Computed values

Within r2SCAN+rVV10, C12H10ClF3O3 (P-1, triclinic) is found to have a hole effective mass at 2° from the a axis of 11 m_e.